the reaction Ir(acac)(CO)2* → Ir(CO)2* + acac* on Ir(211) precovered with 1.6 acac per nm², 1.82 nm² cell, acac: acetylacetonate; RPBE//rev-vdW-DF2 (remark: the layer rearranges into a higher form than its reference, and a lower one may exist; the layer has a lower arrangement that the search missed; the barrier may be too high, as the path starts above the reactants' lowest state; the search may have missed a lower arrangement of the layer); reaction barrier measured from the adsorbed reactant: 0.61 eV
bond-breaking step HCOOH* → HCOO* + H* on chlorine-precovered molybdenum (321), 7.2 Cl nm⁻², slab cell with a surface area of 1.11 nm²; rev-vdW-DF2 (remark: this method missed its lab check on clean surfaces' barriers; any barrier to entering the layer is left out); TS energy vs. gas-phase reactant: -0.69 eV
Zn_Al near the a-Al₂O₃/a-InGa₃Zn₂O₈ interface, z = 1.3 Å into a-Al₂O₃ (z = 0 at interface 2), bonding neighbors: 4 O; HSE (remark: one site in one model; the glass itself may hold the carrier; involves a charge at which the stack's own anions bond to each other; a charge may be bound only by the small cell; this method missed its lab check; includes rebonding); mass-weighted distortion ΔQ (+1/0): 10.2 amu^½ Å
4H-SiC, magnesium–phosphorus complex (MgSi–PC), minimum-energy configuration at every charge state; r²SCAN (remark: not checked against measurements); lowest eigenvalue of the elastic dipole tensor in charge state 0 (positive for lattice expansion): 18.7 eV; second-largest principal component of the elastic dipole tensor for charge state 0 (positive if the defect expands the lattice): 25.8 eV; maximum eigenvalue of the elastic dipole tensor Pij for q = 0 (positive = expansive): 31.0 eV
α-Ga2O3 (R-3c) with Zr on 6.25% of the Ga sites (2.6×10²¹ cm⁻³), periodic array of neutral dopants, at the undoped r2SCAN lattice, no spin-orbit coupling; r²SCAN (remark: not checked against measurements); Fermi level referenced to the CBM in the charged, jellium-compensated undoped cell with as many conduction electrons: 1.813 eV
α-cristobalite SiO₂(101) with 4.9 Q³ silanols/nm², surface O atom (bonded to Si, and to Ti of the adsorbate; 0.3 Å below the adsorbate-free surface's top heavy atom) beside the adsorbed product of the step O-Ti(C5H5)(NMe2)2* + O3 → O-Ti(NMe2)2(C5H5O3)* (earlier: TiCp(NMe2)3 binds at O-H and loses NMe2 as HNMe2), surface coverage 0.61 nm⁻²; r2SCAN+rVV10 (remark: the product may have lower forms); O-Si bond distance: 1.61 Å; O–Ti bond length to the adsorbate: 1.84 Å
polar orthorhombic (Pca21) Hf₀.₅Zr₀.₅O₂ with Mg on 3.12% of the cation sites and Ta on 6.25% of the cation sites, zero stress, one Zr₁₅Hf₁₄Ta₂MgO₆₄ SQS supercell, coherent switching, oxygen moving across the cation planes, Pbcm pathway; DFT-LDA (remark: not checked against measurements); polarization switching barrier: 144.4 meV per formula unit; reaction energy of polarization switching, E_final − E_initial, without dopant rearrangement: -1.0 meV per formula unit; ferroelectric polarization Ps along c, half of the total reversal 2P_s: 67.3 μC/cm2
amorphous 2:1:2 indium-gallium-zinc oxide, In atom (bonded to 4 O; 3.92 Å from the defect) at interstitial H (charge +1; as a hydroxyl; nearest metals Zn at 2.5 Å, In at 2.6 Å, In at 2.7 Å, Zn at 2.9 Å and In at 3.1 Å); r²SCAN (remark: not checked against measurements; a learned potential made the glass; without the cell's charged background, about 0.2 eV higher per unit of positive charge; with the core hole its sign may differ); initial-state indium 1s core-electron binding energy minus its mean value in the film without defects: 0.08 eV; initial-state In 1s core-level binding energy shift relative to the same atom in the defect-free structure: -0.08 eV